At the r2SCAN+U level, triclinic Na2InVF6 in P1, no. 1 shows an electron effective mass along an axis tilted 25 degrees from [1−1−1] of 46 mₑ. At the r2SCAN+rVV10 level, monoclinic C5H5BClNO2 in P21/c, no. 14 shows a conduction-band effective mass along c of 3.4 mₑ, an electron effective mass along b of 3.5 mₑ and an effective mass of electrons normal to the (100) plane of 15 mₑ. According to r2SCAN+rVV10, monoclinic Pb2CdO2BrCl in Cm, no. 8 has an electron effective mass at 9° from the a axis of 0.33 mₑ, an electron effective mass along b of 0.42 mₑ and an electron effective mass at 9° from c* of 1.6 mₑ. According to r²SCAN, monoclinic Rb2PbIn2O6 in C2/m, no. 12 has an electron effective mass along b of 0.34 mₑ, an electron effective mass at 5° from the a axis of 0.35 mₑ and an electron effective mass at 5° from c* of 0.53 mₑ. According to r²SCAN, orthorhombic Sr2GaSbS5 in Cmc21, no. 36 has a me* along a of 0.18 mₑ, a conduction-band effective mass along c of 0.66 mₑ and an electron effective mass along b of 1.8 mₑ. At the r²SCAN level, orthorhombic Na3AsOS3 in Cmc21, no. 36 shows an electron effective mass along b of 0.40 mₑ, a me* along a of 0.45 mₑ and a conduction-band effective mass along c of 1.6 mₑ. According to r²SCAN, monoclinic BaAcF5 in C2/c, no. 15 has a me* along [10−1] of 0.54 mₑ, an electron effective mass along b of 0.59 mₑ and an electron effective mass along an axis tilted 17 degrees from [101] of 0.61 mₑ. According to r2SCAN+rVV10, RbTlTcBr6 in C2/c has an electron effective mass at 13° from the a axis of 5.8 mₑ and an electron effective mass at 13° from c* of 22 mₑ. At the r²SCAN level, NaTl3W2O8 in P-3m1 shows an effective mass of electrons in the (001) plane of 0.94 mₑ and a conduction-band effective mass along c of 0.50 mₑ. According to r2SCAN+rVV10, monoclinic CsSiHTeSe in Cm, no. 8 has an electron effective mass along b of 0.12 mₑ, an electron effective mass in a direction tilted 4 degrees from the c axis of 0.87 mₑ and a mn* at 4° to the bc-plane normal of 12 mₑ. At the r2SCAN+rVV10 level, orthorhombic bismuth sulfobromide in Pnma, no. 62 shows an electron effective mass along b of 0.30 mₑ, a me* along a of 0.99 mₑ and a conduction-band effective mass along c of 1.8 mₑ. According to r2SCAN+U, monoclinic PbMoF5 in C2/c, no. 15 has a conduction-band effective mass along c of 0.67 mₑ, an electron effective mass along b of 0.71 mₑ and an effective mass of electrons normal to the (100) plane of 4.5 mₑ.